[r²SCAN] InGaN₂ (Amm2, no. 38), Ge replacing In (site 2 of 3), 1-in-8 replacement: lattice constant a = 3.330 Å, lattice constant b = 13.41 Å, lattice constant c = 9.425 Å, mean distance from the doped site to its 4 nearest neighbours = 1.897 Å, change in volume per atom = -1.360 %
[r²SCAN] Sr2Ag3AlSn4 (P-4m2): lattice constant a = 4.543 Å, lattice constant c = 12.26 Å, density = 6.568 g/cm³, mean distance to the nearest neighbour = 2.916 Å, mean distance from Al to its 4 nearest neighbours = 2.811 Å
[GGA-PBEsol] Hf₂TiInN (P4/mmm, no. 123): lattice constant a = 4.475 Å, lattice constant c = 4.058 Å
[GGA-PBEsol] MnCo₅ (P4/mmm, no. 123) (remark: doubtful): lattice constant a = 2.437 Å, lattice constant c = 10.38 Å, density = 9.415 g/cm³, mean distance to the nearest neighbour = 2.432 Å, shortest distance between two atoms = 2.426 Å
[r²SCAN] perovskite KVF3 (Pm-3m), Rb substituting for K, 1 in 8 (remark: not the ground state): lattice constant a = 4.133 Å, mean distance from the doped site to its 12 nearest neighbours = 2.959 Å, change in volume per atom = 0.443 %
[r2SCAN+D3(BJ)] InGa₃Te₂Se₂ (R3m, no. 160), Cd replacing Ga (next to 1 Ga and 3 Se), 1-in-12 replacement: lattice constant a = 4.012 Å, lattice constant c = 49.22 Å, mean distance from the doped site to its 4 nearest neighbours = 2.629 Å, change in volume per atom = 0.097 %
[r²SCAN] dititanium carbide (Ti₂C) (I4₁/amd, no. 141), Ge replacing C, 1-in-8 replacement: lattice constant a = 6.181 Å, lattice constant c = 8.852 Å, mean distance from the doped site to its 6 nearest neighbours = 2.405 Å, change in volume per atom = 5.542 %
[r²SCAN] Cd₃ZnSe₂Te₂ (Pm, no. 6): lattice constant a = 7.244 Å, lattice constant b = 4.402 Å, lattice constant c = 7.597 Å